DFT results

Formula	System	Functional	Result
third saddle point along the H3PO4-promoted aqueous hydrolysis of the Si-Ge bond of SiH(OH)2-GeH3 (cluster model for SiGe)	3 further explicit waters, etchant at 1 mol/L, associative path; at this point: H transfer	B3LYP-D4/C-PCM	Si–Ge(leaving group) distance 4.735 angstrom; imaginary frequency magnitude 804 1/cm
first intermediate in the cleavage of the Si–Ge bond of the SiGe cluster model Si(GeH3)(OH)F-GeH3 by HF in aqueous solution	3 further explicit waters, etchant at 1 mol/L, associative path; at this point: adduct	B3LYP-D4/C-PCM	Si–Ge(leaving group) distance 2.401 angstrom
second transition state in the aqueous cleavage of the Si-Ge bond of Si(OH)3-GeH3 (a cluster model of SiGe) by OH⁻ with N(CH3)4⁺	3 further explicit waters, etchant at 1 mol/L, its parts already together, associative path; at this point: Si-Ge breaks	B3LYP-D4/C-PCM	Si–Ge(leaving group) distance 2.926 angstrom; imaginary frequency magnitude 123 1/cm
Si(OH)F2-GeH3 cluster model of SiGe at the fourth transition state of its aqueous Si-Ge bond cleavage by HF2⁻	3 further explicit waters, etchant at 1 mol/L, associative path; at this point: H transfer	B3LYP-D4/C-PCM	Si–Ge(leaving group) distance 5.945 angstrom; imaginary frequency magnitude 288 1/cm
the transition state in the aqueous cleavage of the Si-Ge bond of SiH3-GeH3 (a cluster model of SiGe) by acid hydrolysis with H3O⁺	3 further explicit waters, etchant at 1 mol/L, direct path with no adduct; at this point: Si-O forms, Si-Ge breaks and 2 H transfers	B3LYP-D4/C-PCM	Si–Ge(leaving group) distance 3.050 angstrom; imaginary frequency magnitude 567 1/cm; Si-O distance (forming bond) 1.772 angstrom; entering group–reaction centre–leaving group angle 175 degrees
INT2, aqueous Si–Ge bond cleavage of cluster Si(GeH3)3–GeH3 (models SiGe) by OH⁻ with N(CH3)4⁺	3 further explicit waters, etchant at 1 mol/L, its parts already together, associative path; at this point: with the bond broken and a new group on the center	B3LYP-D4/C-PCM	Si–Ge(leaving group) distance 4.274 angstrom; Si–O distance to the incoming group 1.677 angstrom; ∠(new bond, bond to LG) 43 degrees